First-principles data

- scandium indium gallium nitride Sc3In2GaN6 (space group C2/m): optB88-vdW (remark: doubtful) mean electron mass 0.64 electron masses
- Al4AsSb3 (space group P-43m): r2SCAN meta-GGA calculated band gap 1.16 eV
- strontium palladium germanide SrPd2Ge2 (space group I4/mmm), silicon incorporated on the germanium sublattice (Si_Ge), 1/10 substitution: DFT (PBEsol) density of states within about 0.4 eV of the Fermi level 0.544 states/eV per atom
- AlCu (space group P4/mmm), (110) surface, 4.0 Å film: DFT-LDA density of states within about 0.2 eV of the Fermi level 0.354 states/eV per atom
- N2SiZn (space group P3m1), gallium incorporated on the zinc sublattice (Ga_Zn), 1/9 substitution: DFT (PBEsol) (remark: doubtful) net spin moment of the cell 0.003 μB, largest spin moment on one atom 0.000 μB
- manganese cobalt nickel boride MnCoNi2B2 (space group Fmm2), (110) slab, film 7.2 angstroms in thickness: PW91 (remark: doubtful: it includes the strain energy of another functional's geometry) surface energy 2.46 J/m²
- Sn2S3Se (space group P3m1), I substituting for S (site 1 of 3), 16.7% I: PBE+D3(BJ) calculated gap between filled and empty levels 0.000 eV
- B1 PbTe, (001) slab, film 16.1 angstroms in thickness: HSE06 hybrid DFT ionization potential 4.77 eV [measured: PbTe (Fm-3m): ionisation energy 5 eV (sum of gap and electron affinity)]
- P4Sb2Zn3 (space group P-43m): DFT (PBE) bulk modulus 54 GPa
- CdHgZn2S4 (space group P3m1): PET-OMAD-S (machine-learned potential) elastic constant C44 20.15 GPa, Poisson's ratio (Hill average) 0.345, longitudinal speed of sound in a polycrystal 4.209 km/s, transverse speed of sound in a polycrystal 2.050 km/s, elastic Debye temperature 244.7 K
- Cd3SSe3Zn (space group Cm), (010) slab, film 10.4 angstroms in thickness: PET-OMat-S (machine-learned potential) surface energy 0.20 J/m²
- AsIMg2 (space group P3m1): DFT (PBEsol) lattice constant a 4.118 Å, lattice constant c 7.185 Å, density 3.941 g/cm³, mean distance to the nearest neighbour 2.694 Å, shortest distance between two atoms 2.611 Å